First-principles data

crystal  space group  case  method  remark  result
gas-phase dissociative electron attachment e⁻ + GeMeI2 → GeI2 + CH3⁻  -  -  r2SCAN-D4//ωB97X-D3(BJ)  not checked against measurements  thermodynamic threshold (T = 0 K) 1.51 eV
tetragonal (P42/nmc) Hf0.5Zr0.5O2 with Al on 12.5% of the cation sites and W on 6.25% of the cation sites  -  stress-free, one quasi-random Hf13Zr13Al4W2O64 cell  r2SCAN+rVV10  the tetragonal cell is distorted, and is tetragonal only on average  average QTAIM atomic charge of Al 2.59 e; average QTAIM atomic charge of Hf 2.73 e; average QTAIM atomic charge of Zr 2.69 e; average QTAIM atomic charge of W 3.13 e; average QTAIM atomic charge of O -1.36 e
polar orthorhombic (Pca21) Hf0.5Zr0.5O2 with Al on 3.12% of the cation sites, Y on 3.12% of the cation sites and compensating vacancies on 1.56% of the O sites  -  stress-free, one quasi-random Hf15Zr15AlYO63 cell, uniform polarization reversal through the tetragonal structure  r2SCAN+rVV10  -  mean distance moved by the anions relative to the cations 0.517 Å; path-averaged dynamical charge of the anion -1.95 e
a vacancy of B beside an adatom of H in free-standing monolayer h-BN  -  -  rev-vdW-DF2  the conduction band edge is a weakly bound state; such values missed their lab check  (0/1-) charge transition level below the CBM 2.94 eV
aqueous cleavage of the Si-O bond of Si(C2H5)(OH)2-OSiH3 (a cluster model of a low-k film or a silane's monolayer) by water  -  3 further explicit waters, in pure water, associative path  ωB97M-V/SMD//B3LYP-D4  this method missed its lab check  in vacuo electronic energy contribution to the free energy of activation at 25 °C 30.9 kJ/mol; continuum solvation component of the Gibbs free energy barrier at 25 °C 11.0 kJ/mol; zero-point energy contribution to the Gibbs free energy of activation at 25 °C 15.7 kJ/mol; thermal enthalpy component of the free energy barrier at 25 °C -6.6 kJ/mol; −TΔS‡ at 25 °C 59.9 kJ/mol
AlN (aluminum nitride)  -  point defect C_i, charge 0, spin 1, about Cs symmetry  hybrid DFT (HSE06)  the ground state is unsure  total spin population on the Al atoms 0.31 electrons; total spin population on the C atoms 0.80 electrons; total spin population on the N atoms 0.89 electrons
Ru  P63/mmc  Ag on Ru's site at the I1 stacking fault on (0001)  DFT (r2SCAN)  not checked against measurements; the reference site may not be converged  segregation energy at the site closest to the fault plane (negative = bound) -0.463 eV
the gas-phase dissociative ionization e⁻ + Ru(Me-amd)(CO)2 → Ru(Me-amd)(CO)⁺ + CO + 2 e⁻  -  Me-amd: N,N'-dimethylacetamidinato  PBE0-D3(BJ)//ωB97X-D3(BJ)  not checked against measurements  thermodynamic threshold (T = 0 K) 8.87 eV
the reaction CH3N(CH2)CH3* → CH3N(CH)CH3* + H* on Al/Co-terminated CoAl(110)  -  -  RPBE//rev-vdW-DF2  -  E_a from the adsorbed reactant 0.26 eV
antiparallel bilayer of PtS2 on GaS sliding from AbbA BaC to AbbA CbA stacking  -  sites lettered from the bottom, anions in capitals, strained to a common lattice  DFT-LDA  not checked against measurements  peak interlayer shear stress (out of AbbA CbA stacking) 601 MPa
β-silicon nitride  -  point defect Pt_Si, charge +1, spin 1/2, about Cs symmetry, nucleus: N with 3 Si at 1.71 to 1.73 Å, 4.39 Å from the atom with the most spin  r2SCAN on HSE06 geometries  -  ¹⁴N quadrupole coupling constant e²qQ/h -1.96 MHz; local spin population from Voronoi analysis 0.030 electrons
aqueous-phase oxidation of InCl2(H2O)-PH2 (a model cluster for InP) with H2O2 at the In-P bond  -  3 further explicit waters, etchant at 1 mol/L, multistep oxidation  r2SCAN-D4/SMD//B3LYP-D4  this method missed its lab check; includes the metal's uptake of water; the metal may hold too few waters  Gibbs free energy of the product complex relative to the separated reactants at 25 °C -337.9 kJ/mol